We ran transition-state theory on optB88-vdW//r2SCAN+rVV10 on the reaction [C5H7O2]* + MoO2Cl2 → Cl* + [C5H7O2]MoO2Cl* at a full inhibitor layer of acetylacetone (enol) (bound by Hacac → C5H7O2* + H*; 0.7 per nm²) on amorphous SiO2 with 4.1 OH per nm² (1.45 nm² cell, gas at 10 Pa) (remark: not checked against measurements; one patch of a glass that a learned potential made; the product can fall back, so it assumes a further step that takes 1 s; the slab has a lower form; with estimated vibrations) and found that its log10 of net reaction events per site per second at 250 °C, disregarding competing reactions is -17.9, its log10 of net reaction events per site per second at 400 °C, disregarding competing reactions is -16.9 and its log10 of net reaction events per site per second at 550 °C, disregarding competing reactions is -16.2. We ran r2SCAN-D4//ωB97X-D3(BJ) on gaseous CBrI2 (name: bromodiiodomethyl radical) (remark: not checked against measurements) and found that its vertical ionization potential is 7.58 eV, its EA_v is 1.01 eV, its adiabatic electron affinity (AEA) is 2.37 eV and its vertical photodetachment energy of the anion is 3.05 eV. We ran HSE06 on an O vacancy with added S near the interface of SiO2 on Si3N4 (distance from interface 1 into the amorphous Si3N4: 0.2 Å) (remark: one site in one model; not checked against measurements) and found that its detachment energy of sulfur as a free atom, with the charge state staying at 0 is 4.10 eV, its Eb(S) at EF = EV of a-Si3N4 (vs. free S atom, Eb > 0 means bound) is 4.10 eV and its binding energy of S relative to a free S atom (positive if bound), Fermi level at midgap of amorphous Si3N4 is 4.10 eV. When the gas-phase oxidative addition Mo(CH2CHCH2)Cp(CO) + NH3 → MoH(CH2CHCH2)(NH2)Cp(CO) is calculated with PW6B95-D3(BJ)//ωB97X-D3(BJ) (remark: the same calculation in ωB97M-V missed its lab check on transition metals' reaction enthalpies), the H(products) − H(reactants) at 298 K is 0.7 kJ mol⁻¹. When the gas-phase dissociation TaF5(NCMe)⁺ (rearranged) → TaF5⁺ + MeCN (NCMe: acetonitrile) is calculated with ωB97M-V//ωB97X-D3(BJ) (remark: not checked against measurements), the energy change on dissociation at 0 K is 2.48 eV. We ran optB88-vdW//rev-vdW-DF2 on AlH2F on Rh(111) (remark: the same calculation in rev-vdW-DF2 missed its lab check on binding energies; a bond is so stretched that an adsorbate may be little more than its pieces) and found that its Gibbs adsorption energy within the harmonic approximation at 200 °C and 10 Pa is -2.21 eV, its Gibbs adsorption energy within the harmonic approximation at 300 °C and 10 Pa is -1.97 eV and its Gibbs adsorption energy within the harmonic approximation at 400 °C and 10 Pa is -1.73 eV. When CH2CCHC adsorbed on IrAl(110) exposing both Al and Ir atoms is calculated with rev-vdW-DF2, the net QTAIM charge on the adsorbate is -1.50 e, the change in work function due to adsorption of one adsorbate per 1.02 nm² is -0.31 eV and the largest harmonic frequency of the adsorbed species is 3085 cm-1. We ran HSE06 on r2SCAN geometries on yttrium on an indium site at an I2-type (0001) stacking fault in InN [P6_3mc, no. 186] (in the q = 0 charge state) (remark: not checked against measurements) and found that its segregation energy at the site closest to the fault plane (negative = bound) is 0.061 eV and its minimum segregation energy among sites near the fault, negative if attractive is 0.007 eV. We ran DD-PBE0 on H_i defect in amorphous In-Ga-Zn oxide, cation ratio In:Ga:Zn = 3:1:1 (realization no. 2 of the 168-atom cell, electron chemical potential at the CBM, atomic reference ½H2) (remark: a learned potential made the glass; not checked against measurements) and found that its defect formation energy at the lowest-energy site, q = +1 is -1.02 eV, its formation energy at the most stable site in charge state -1 (hydride only at charge -1) is 0.67 eV and its formation energy E_f at the most favorable site for OH with two neighboring trapped electrons at charge -1 is 0.18 eV. When the elementary step 1,3-cyclohexadiene* → cyclo[CH2CHCHCHCHCH]* + H* over Mo(321) (chd: 1,3-cyclohexadiene) is calculated with r2SCAN+rVV10//rev-vdW-DF2 (remark: not checked against measurements), the ΔE of reaction with adsorbates at infinite separation is -0.59 eV. When the dissociation of gaseous InH(NH3) into InH and NH3 is calculated with CCSD(T)//ωB97X-D3(BJ) (remark: not checked against measurements), the ΔE_diss(0 K) is 0.34 eV. We ran binary-encounter-Bethe (BEB) theory on Hartree-Fock orbitals with an ωB97M-V threshold on gaseous TiCl(OH) (name: chloro(hydroxo)titanium) (remark: not checked against measurements; Hartree-Fock's electronic state may differ from DFT's) and found that its σ_max (total electron-impact ionization) is 8.63 Å² and its electron energy E_max at peak ionization cross section is 76 eV. We ran HSE06 on r2SCAN geometries on an O atom (bonded to 2 In, 1 Ga and 1 Zn at 1.93 to 2.22 Å) in amorphous 5:1:6 indium-gallium-zinc oxide (pristine, quenched model 3) (remark: such values missed their lab check; a learned potential made the glass; the sign means little, as η is near 1) and found that its NQCC C_Q for ¹⁷O is -2.23 MHz. When an O atom (bonded to 2 In and 2 Ga; to 1 In and 2 Ga without the defect; 3.54 Å from the defect) at interstitial H (charge -1; as a hydroxyl; nearest metals Ga at 2.3 Å, In at 2.4 Å, Ga at 2.6 Å, Zn at 2.6 Å and In at 2.6 Å) in amorphous 1:2:1 indium-gallium-zinc oxide is calculated with HSE06 on r2SCAN geometries (remark: such values missed their lab check; a learned potential made the glass; metals trap two of the electrons, and in HSE06 such forms are almost never as stable as charge +1; includes a lasting rearrangement of the glass), the NQCC C_Q for ¹⁷O is -3.67 MHz. We ran ωB97M-V//ωB97X-D3(BJ) on gaseous GeHFCl (name: chlorofluorogermyl radical) and found that its Ge 4p weight in the hole orbital created by vertical ionization is 40 %, its Ge 4s weight in the hole orbital created by vertical ionization is 20 %, its Cl 3p weight in the hole orbital created by vertical ionization is 17 %, its H 1s weight in the hole orbital created by vertical ionization is 11 %, its F 2p weight in the hole orbital created by vertical ionization is 8 % and its fraction of the vertically ionized orbital outside the occupied free-atom shells is 4 %. We ran HSE06 on a Sn atom (bonded to 6 O at 1.98 to 2.12 Å; 1.3 Å into the rutile SnO2 from the interface) in a stack of amorphous SiO2 on rutile SnO2(101) (remark: one small model of the interface) and found that its ground-state intrinsic atomic orbital (IAO) charge on the tin atom is 1.81 e.